Simulation summary

Crystal & Symmetry & Theory & Formation energy [eV per atom] \\
\hline
Ni6CuAl & P4/mmm & PBEsol & -0.2 \\
Co4Ag & C2 & PBEsol & 0.3 \\